First-principles data

H2O adsorbed on Ru(10-15) | rev-vdW-DF2 | closest O(ads)–Ru(surf) contact 2.24 Å | longest O–H bond in the adsorbed species 0.99 Å